Calculated properties

A surface Ru atom (bonded to 2 H and 9 Ru; level with the adsorbate-free surface's top heavy atom; one of 3 alike) beside reacted HfCp(NMe2)3 (turned into C11H24HfN3 (with H from the slab, with no bond to the surface)) on ruthenium (0001) bearing a complete H adlayer in the fcc positions (adsorbed at a surface density of 0.99 × 10¹⁴ per cm²) was studied in r2SCAN on r2SCAN+rVV10 geometries (remark: other products may be lower), where its Bader charge on Ru in the ground state equals 0.08 e and its Bader charge of Ru with the core hole (hole charge included) equals -0.22 e.